Computed values

r2SCAN+rVV10 predicts that CsMgPO<sub>4</sub>·6H<sub>2</sub>O (space group P6<sub>3</sub>mc, hexagonal) has a field gradient Vzz (Cs) of 2.56 ×10²¹ V/m², a field gradient's asymmetry (Cs) of 0.00, a quadrupole coupling size (Cs) of 0.212 MHz, a highest NQR line (Cs) of 0.046 MHz, a field gradient Vzz (Mg) of 0.139 ×10²¹ V/m² and a field gradient's asymmetry (Mg) of 0.00. r²SCAN gives LaCoIn (space group C2/m, monoclinic) a mean Bader charge (La) of 1.20 e, a mean Bader charge (Co) of -0.70 e and a mean Bader charge (In) of -0.50 e. r2SCAN+rVV10 predicts that C<sub>16</sub>H<sub>13</sub>F<sub>6</sub>N<sub>5</sub>O (space group P1, triclinic) has a theoretical least direct gap of 4.06 eV. r²SCAN gives BaPd<sub>3</sub>Si<sub>2</sub> (space group C2/m, monoclinic) a field gradient Vzz (Ba) of -15.4 ×10²¹ V/m², a field gradient's asymmetry (Ba) of 0.35, a quadrupole coupling size (Ba) of 87.9 MHz and a highest NQR line (Ba) of 44.8 MHz. r²SCAN predicts that MnFeAlB<sub>2</sub> (space group Amm2, orthorhombic) has a shear modulus of 149 GPa, a Young's modulus of 355 GPa, a Poisson ratio of 0.19, a density of 5.76 g/cm³, a hydrostatic bulk modulus of 193 GPa and a universal anisotropy index of 0.11. r²SCAN predicts that CaRh<sub>2</sub>Ga<sub>2</sub> (space group P4/mbm, tetragonal) has a states at the Fermi level of 0.32 per eV per atom. r2SCAN+rVV10 gives C<sub>17</sub>H<sub>13</sub>FO<sub>4</sub>S (space group P-1, triclinic) a field gradient Vzz (S) of -19.1 ×10²¹ V/m², a field gradient's asymmetry (S) of 0.25, a quadrupole coupling size (S) of 32.0 MHz, a highest NQR line (S) of 16.2 MHz, a field gradient Vzz (F) of 27.0 ×10²¹ V/m² and a field gradient's asymmetry (F) of 0.17. r2SCAN+rVV10 gives Sr<sub>3</sub>LaAs<sub>3</sub> (space group P2<sub>1</sub>3, cubic) an electrons per atom (filled shells, La 5d) of 2.0, an electrons per atom (filled shells, La 4f) of 0.2, a band centre from the valence band top (filled shells, La 4f) of -0.99 eV, an electrons per atom (filled shells, As 4s) of 1.7, a band centre from the valence band top (filled shells, As 4s) of -9.38 eV and an electrons per atom (filled shells, As 4p) of 4.6. r2SCAN+rVV10 predicts that InGe2SbTe5 (space group P3m1) has a quadrupole coupling size (Sb) of 29.6 MHz and a highest NQR line (Sb) of 8.87 MHz. r2SCAN+rVV10 predicts that Ba<sub>8</sub>PdN<sub>2</sub> (space group C2/m, monoclinic) has a theoretical band gap of 0.00 eV. r²SCAN gives V4PdPt5 (space group P4/mmm) (remark: metallic, and in good metals electrons carry most of the heat) a bulk over shear modulus of 1.94, a longitudinal sound speed of 4.99 km/s, a transverse sound speed of 2.76 km/s, a mean sound speed of 3.08 km/s, a Debye temperature of 377 K and a minimum lattice thermal conductivity of 0.99 W/(m K). r²SCAN predicts that ScZr3 (space group Imm2) has an interband ε2 (0.5 eV) of 74, an interband ε2 (0.75 eV) of 56, an interband ε2 (1 eV) of 41, an interband ε2 (1.25 eV) of 30, an interband ε2 (1.5 eV) of 28 and an interband ε2 (2 eV) of 29.